{"compound": "diamond cubic Si", "space_group": "Fd-3m", "system": "Ge on Si's site next to Zn on Si's site, charge -1, spin 1/2, about Cs symmetry, nucleus: Si with 4 Si at 2.35 to 2.36 Å, 5.95 Å from the atom with the most spin, mean of 2 alike", "method": "DD-PBE0 on HSE06 geometries", "remark": "sensitive to the k-mesh", "atomic spin population (Voronoi partitioning) [electrons]": 0.028}
{"compound": "baddeleyite-type hafnium(IV) oxide", "system": "oxygen divacancy (V_O–V_O), charge -1, spin 1/2, on the O site with 4 Hf at a mean 2.20 Å and the O site with 4 Hf at a mean 2.20 Å, about Ci symmetry, nucleus: Hf with 6 O at 2.05 to 2.26 Å, 3.42 Å from the atom with the most spin, mean of 2 alike", "method": "HSE06 hybrid DFT", "atomic spin population (Voronoi partitioning) [electrons]": 0.018, "atomic p spin population ρp (PAW sphere) [electrons]": 0.001, "integrated d spin density inside the atomic PAW sphere [electrons]": 0.009}
{"compound": "alpha-quartz silicon(IV) oxide", "system": "osmium atom occupying a silicon lattice site (Os_Si), charge +1, spin 1/2, about C2 symmetry, nucleus: Si with 4 O at 1.59 to 1.67 Å, 3.15 Å from the atom with the most spin, mean of 2 alike", "method": "HSE06 hybrid DFT", "atomic spin population (Voronoi partitioning) [electrons]": 0.005, "s-orbital spin population in the atom's PAW sphere [electrons]": 0.001, "atomic p spin population ρp (PAW sphere) [electrons]": 0.003, "integrated d spin density inside the atomic PAW sphere [electrons]": 0.002}
{"compound": "zinc-blende carborundum", "system": "vacancy–nitrogen complex (V_Si–N_C), 3C polytype, charge 0, spin 3/2, about C3v symmetry, nucleus: C with 4 Si at 1.88 to 1.90 Å, 2.91 Å from the atom with the most spin, mean of 6 alike", "method": "r2SCAN on HSE06 geometries", "remark": "a state with opposed spins is lower; not HSE06's ground state", "atomic spin population (Voronoi partitioning) [electrons]": 0.043}